Computed values

ThAsS [P4/nmm, no. 129], (101) surface plane, slab thickness = 3.6 Å by HSE06 → theoretical band gap 0.00 eV
NaHgPS4 [I-4, no. 82], (100) surface plane, slab thickness = 12.7 Å by HSE06 (remark: doubtful: the cells may differ in a second way, such as a distortion that only some of them made, so their differences needn't come from the stated change) → theoretical band gap 3.37 eV
PtAu5 [Cmmm, no. 65] by HSE03 → theoretical band gap 0.00 eV
BiSb2GaSe6 [Cm, no. 8], 2D form, 1L by HSE06 → theoretical band gap 1.06 eV
BaAsF [Cmcm, no. 63], (001) surface plane, slab thickness = 10.8 Å by optPBE-vdW → theoretical band gap 0.00 eV
Ag3Al [C2/c, no. 15], (001) surface plane, slab thickness = 7.0 Å by HSE06 → theoretical band gap 0.00 eV
SnGe3Te4 [Amm2] by mBEEF → theoretical band gap 0.00 eV
Mg8Au3Bi2 [Cmmm, no. 65], (010) surface plane, slab thickness = 7.3 Å by WC → theoretical band gap 0.00 eV
CoCu6Al [R-3m] by HSE06 → theoretical band gap 0.00 eV
V4Ru4Ni5 [I4/m, no. 87], (100) surface plane, slab thickness = 4.6 Å by HSE06 → theoretical band gap 0.00 eV
Al2Si2SO5 [Cm] by HSE06 → theoretical band gap 5.80 eV
LaRhNiSnAs [P4/nmm, no. 129], (100) surface plane, slab thickness = 8.6 Å by HSE06 → theoretical band gap 0.00 eV
CaAuInGa [C2/m, no. 12], (110) surface plane, slab thickness = 8.2 Å by LDA → theoretical band gap 0.00 eV
CaPdSn2 [Cmcm] by SOGGA → theoretical band gap 0.00 eV
Al2In4PAs5 [P1, no. 1] by HSE06 → theoretical band gap 1.40 eV
BaCaSb [P4/nmm, no. 129], (100) surface plane, slab thickness = 12.3 Å by HSE12s → theoretical band gap 0.00 eV
Rh2AgSn2 [P4/mbm] by PBEsol → theoretical band gap 0.00 eV
Co2Pt3 [I4/mmm], (110) surface, 7.6 Å film by HSE12s → theoretical band gap 0.00 eV
HfIrCoIn [Imm2, no. 44] by PBEsol → theoretical band gap 0.00 eV
Hf3Zr3GaSb2 [P-62m, no. 189] by HISS → theoretical band gap 0.00 eV
HfW2O8 [P-3m1, no. 164], 2D form, 1L by rev-vdW-DF2 → theoretical band gap 3.83 eV
FePd4Pt4 [C2/m] by HSE06 → theoretical band gap 0.00 eV
Ni2Cu [I4_1/amd, no. 141], (001) surface plane, slab thickness = 10.5 Å by HISS → theoretical band gap 0.00 eV
InAl2As2Sb [I-4m2, no. 119], (100) surface plane, slab thickness = 4.2 Å by LDA → theoretical band gap 1.45 eV
Pt5Ni4Cu [P4/mmm], (110) surface, 7.6 Å film by HSE06 → theoretical band gap 0.00 eV
Mg3SnSe4 [I-42m] by HSEsol → theoretical band gap 1.57 eV
Zr4GaSi [P4/mcc, no. 124], (101) surface plane, slab thickness = 6.2 Å by HSE06 → theoretical band gap 0.00 eV
MgIrZn [I4mm], (110) surface, 17.8 Å film by HSE06 → theoretical band gap 0.00 eV
Sb2Te5 [C2/m, no. 12], 2D form, N = 2 layers by HSE06+D3(BJ) → theoretical band gap 0.96 eV
Hf2ZrNi [P4/mmm, no. 123], (110) surface plane, slab thickness = 6.7 Å by mBEEF → theoretical band gap 0.00 eV
ordered In0.5Ga0.5S [P2_1/m, no. 11], (010) surface plane, slab thickness = 11.0 Å by HSE06 → theoretical band gap 1.78 eV
BaNiGe [Pnma, no. 62] by HSE06 → theoretical band gap 0.00 eV